1. GaCu$_2$BiSe$_4$ (I$\bar{4}$2m): r2SCAN+rVV10 Bi 6s orbital occupancy per atom 2.0, centroid of the occupied Bi 6s PDOS (E$_{VBM}$ = 0) -11.02 eV, Bi 6p orbital occupancy per atom 2.3, Cu 3d orbital occupancy per atom 9.8, centroid of the occupied Cu 3d PDOS (E$_{VBM}$ = 0) -1.89 eV, Ga 4s orbital occupancy per atom 1.1
2. Ta$_9$O$_{25}$As (I$\bar{4}$): r²SCAN average Ta Bader charge 3.06 e, average As Bader charge 2.92 e, average O Bader charge -1.22 e